DFT results

ωB97M-V//ωB97X-D3(BJ) run on gaseous Ti(OMe)4(OMe2), name: (dimethyl ether)tetramethoxotitanium finished: Ti 3d character of the excess-electron orbital in the relaxed anion = 84 %, O 2p character of the excess-electron orbital in the relaxed anion = 7 %, proportion of the additional electron's orbital in the relaxed negative ion not described by the free atoms' occupied shells = 5 %, root-mean-square radius of the excess electron's orbital at the optimized anion geometry = 1.2 Å